First-principles data

At the MACE-MPA-0 (machine-learned potential) level, LuAlTa2O8 (P2) shows a bulk modulus of 182 GPa.
According to PBEsol, a two-dimensional structure of HfVSe2Te2 has a density of states within about 0.2 eV of the Fermi level of 0.542 states/eV per atom, a spin polarisation near the Fermi level of 70.95 % and a largest spin moment on one atom of 1.451 μB.
At the PBEsol level, TiCo2NiSi2 (Pmc21) (+1.5% uniaxial strain along [100]) shows a volume of 11.5 Å³ per atom.
According to r2SCAN, InAl3O6 (R3) has a computed smallest direct gap of 4.566 eV.
According to AM05, Mg3CdO4 (Pm-3m) (-0.5% (111) biaxial strain) (remark: doubtful) has a hole mass (harmonic mean over directions) of 0.722 m_e.
At the LDA level, half-Heusler ScPtSb shows an elastic constant C44 of 69.74 GPa, a Poisson's ratio (Hill average) of 0.303, a longitudinal speed of sound in a polycrystal of 4.696 km/s, a transverse speed of sound in a polycrystal of 2.497 km/s and an elastic Debye temperature of 303.2 K.
At the SevenNet-l3i5 (machine-learned potential) level, SrMg (Pm-3m) shows a bulk modulus of 22 GPa.
According to AM05, InAl2N3 (P63mc) has a mean electron effective mass of 0.22 electron masses.
According to PBEsol, a two-dimensional structure of germanium monosulfide (GeS) has a computed smallest direct gap of 1.134 eV.
According to rev-vdW-DF2, MoCrS2Se2 (P3m1) (biaxially strained by +2.4% in the (0001) plane, cell otherwise fixed) has an energy relative to the unstrained cell of 13.97 meV/atom and a mean in-plane stress, positive in tension of 5.032 GPa.
At the LDA level, YCu2InO4 (C2/m) (remark: doubtful) shows a hole mass (harmonic mean over directions) of 3.103 m_e.
According to PBE, Co2FeMg (P4/mmm) has a net magnetic moment of 1.23 μB per atom.